Compound & Space group & Case & Method & Remark & Result \\
\hline
ZrAu2 & - & (110)-oriented film, about 10 Å thick & r2SCAN meta-GGA & - & near-Fermi-level density of states (DOS, window half-width ≈ 0.2 eV) 0.416 states/eV per atom \\
SrCaSn & F-43m & - & WC & doubtful: it includes the strain energy of another functional's geometry & formation energy -0.63 eV atom⁻¹ \\
Li2SnGeS4 & Cm & Ga substituting for Ge, 1 in 4 & HSE06 hybrid DFT & - & energy of substitution 0.12 eV \\
hexagonal zirconium monoxide & - & substitutional boron on the oxygen site, 1 in 18 & HSE12 & - & near-Fermi-level density of states (DOS, window half-width ≈ 0.4 eV) 0.111 states/eV per atom \\
BaTeS3 & Pnma, #62 & substitutional lead on the barium site, 1 in 8 & HSE06 hybrid DFT & - & energy of substitution 4.30 eV \\
IrRh4 & R-3m & Ag substituting for Rh (next to 3 Ir and 9 Rh), 1 in 28 & r2SCAN+rVV10 & - & near-Fermi-level density of states (DOS, window half-width ≈ 0.4 eV) 1.245 states/eV per atom \\
TaW5Mo6 & Immm, #71 & - & GGA-PBEsol & - & near-Fermi-level density of states (DOS, window half-width ≈ 0.4 eV) 0.491 states/eV per atom \\
Mg2Zn2Al & P4/mbm, #127 & - & N12 & without LO-TO splitting & ω_max(Γ) 291 1/cm \\
Th2NBiS & I-4m2, #119 & - & LAK & - & calculated energy band gap 0.29 eV \\
Pb3Sn2STe4 & R3m, #160 & - & r2SCAN meta-GGA & - & formation energy -0.43 eV atom⁻¹ \\
Sc2V3O8 & C2/m, #12 & - & r2SCAN meta-GGA & - & near-Fermi-level density of states (DOS, window half-width ≈ 0.4 eV) 0.236 states/eV per atom; near-EF spin polarization 99.48 %; largest on-site spin moment 1.481 μ_B \\
Ca2Au4AgGa3 & P-4m2, #115 & - & optPBE-vdW & - & near-Fermi-level density of states (DOS, window half-width ≈ 0.4 eV) 0.408 states/eV per atom \\
Ba5SbP2 & Fmmm, #69 & substitutional tellurium on the phosphorus site, 1 in 8 & HSE06 hybrid DFT & doubtful: it includes the strain energy of another functional's geometry & energy of substitution -0.51 eV \\
NaLiMgZrSe4 & P2/m, #10 & - & HSE06 hybrid DFT & - & effective mass of electrons 0.47 m_e \\
ε-indium monoselenide & - & substitutional tin on the selenium site (site 1 of 2), 1 in 16 & r2SCAN+D3(BJ) & doubtful: the moment doesn't fit the electron count, so bands are partly filled on this k-mesh & total magnetization of the cell 1.778 μ_B; largest on-site spin moment 0.438 μ_B \\
Ti3Nb2C4 (001) surface & C2/m, #12 & 19.6 Å film & r2SCAN+SOC & - & calculated energy band gap 0.00 eV \\